Simulation summary

formula; symmetry; functional; formation energy from the elements [eV per atom]; expt.
Ti2O3; P21; r2SCAN+U; -3.06; Ti2O3 (R-3c): formation enthalpy = -1536 kJ/mol, or -3.184 eV/atom (298 K)
MnTcO4; I41md; r²SCAN; -1.82; -
BaAu2NbS4; I222; r²SCAN; -1.01; -
BiNbO4; Cmc21; SCAN; -2.20; -
Ti5Si2O; Immm; r²SCAN; -1.05; -
TlBiTe2; R-3m; r²SCAN; -0.30; -
PtSc2S4; C2/c; r2SCAN+rVV10; -1.62; -
NaHgAs; I4/mmm; r2SCAN+rVV10; -0.26; -
Y2O3; R-3c; r²SCAN; -3.82; Y2O3 (Ia-3): formation enthalpy = -440 kcal/mol (298 K)
Cu2ScAlO4; P3; r²SCAN; -2.38; -
LiBa3RuIrO9; P63mc; HSE06; -1.89; -
SnCF8; P-42m; r2SCAN+rVV10; -2.30; -